Simulation summary

compound & method & surface energy per unit area [J m⁻²] & potential at the clearing threshold [eV] & avg. surface stress [N/m] & distance to the nearest phase transition [eV] & seg. energy [eV] \\
\hline
In in Si(001) at −3.7% strain under As at Δμ = −0.12 eV & r²SCAN & 0.470 & -0.965 & 1.69 & 0.85 & -0.928 \\